* amorphous oxide of Ga and Zn in the atomic ratio 5:1, O atom (of a hydroxyl; neighbours Ga at 1.86 Å (which has 5 O), Ga at 1.94 Å (5 O); H at 0.997 Å; 1.0 Å from the defect) at interstitial H (charge +1; as a hydroxyl; nearest metals Ga at 2.3 Å, Ga at 2.3 Å, Ga at 2.5 Å, Ga at 3.3 Å and Ga at 3.3 Å): LAK on r2SCAN geometries (remark: such values missed their lab check; a learned potential made the glass) ¹⁷O quadrupole coupling C_Q (eQV_zz/h) 6.49 MHz, asymmetry parameter η of the electric field gradient tensor 0.61